{"formula": "S/Ag(111) with 6.9 S atoms nm⁻² adsorbed on the originally clean surface", "case": "0.86 nm² supercell", "xc": "r2SCAN+rVV10", "remark": "a rebuilt layer, which a real surface needn't reach; from a provisional projection", "average S–Ag ICOHP of added S bonded to 7 Ag [eV]": -0.90, "average S–Ag ICOBI of added S atoms coordinated to 7 Ag": 0.15}